Task: estimate the LAK on r²SCAN geometries result for an O atom (bonded to 4 Zn; 3.57 Å from the defect) at an O vacancy (charge 0; the missing O was bonded to 5 Zn; nearest metals Zn at 1.9 Å, Zn at 2.0 Å, Zn at 2.1 Å, Zn at 2.4 Å and Zn at 2.6 Å) in amorphous oxide of Ga and Zn in the atomic ratio 1:5 (remark: such values missed their lab check; a learned potential made the glass).
Answer: ¹⁷O C_Q 2.88 MHz

Task: estimate the HSE06 on r²SCAN geometries result for an O atom (bonded to 2 In and 2 Zn; 2.91 Å from the defect) at an O vacancy holding one H (charge +1; as H on metal; the missing O was bonded to 1 In and 3 Zn; nearest metals Zn at 1.7 Å, Zn at 2.2 Å, In at 2.2 Å, Zn at 2.5 Å and Zn at 3.2 Å) in amorphous oxide of In and Zn in the atomic ratio 1:3 (remark: such values missed their lab check; a learned potential made the glass).
Answer: ¹⁷O C_Q 2.46 MHz

Task: estimate the HSE06 on r²SCAN geometries result for an O atom (bonded to 2 In and 1 Ga; 3.02 Å from the defect) at an O vacancy (charge 0; the missing O was bonded to 2 In and 2 Zn; nearest metals In at 1.9 Å, In at 1.9 Å, Zn at 2.2 Å, Zn at 2.3 Å and Ga at 3.4 Å) in amorphous phase of InGaZnO<sub>4</sub> (3 K/ps quench) (remark: such values missed their lab check; a learned potential made the glass).
Answer: ¹⁷O C_Q 5.34 MHz

Q: What does r²SCAN give for an O atom (bonded to 2 In and 1 Ga at 1.90 to 2.30 Å) in amorphous In-Ga oxide (In:Ga = 2:1) (defect-free, quenched sample 7) (remark: such values missed their lab check; a learned potential made the glass; the sign means little, as η is near 1)?
A: The ¹⁷O C_Q is -3.39 MHz and the EFG asymmetry parameter η is 0.91.